compound; case; method; remark; ⁶⁷Zn NMR quadrupolar coupling parameter C_Q [MHz]
a-In–Ga–Zn–O with cation ratio In:Ga:Zn = 1:3:6; "Zn atom (bonded to 4 O; to 5 O without the defect; 3.60 Å from the defect) at interstitial H (charge -1; as a hydroxyl; nearest metals Zn at 2.4 Å, Zn at 2.7 Å, In at 2.7 Å, In at 2.7 Å and In at 2.8 Å)"; LAK on r2SCAN geometries; "such values missed their lab check; a learned potential made the glass; metals trap two of the electrons, and in HSE06 such forms are almost never as stable as charge +1; includes a lasting rearrangement of the glass"; 56.1
amorphous In-Ga-Zn oxide (In:Ga:Zn = 4:2:3); "Zn atom (bonded to 4 O; to 5 O without the defect; 3.52 Å from the defect) at interstitial H (charge +1; as a hydroxyl; nearest metals In at 2.6 Å, In at 2.7 Å, Zn at 2.9 Å, In at 3.2 Å and In at 3.3 Å)"; LAK on r2SCAN geometries; "such values missed their lab check; a learned potential made the glass"; -28.7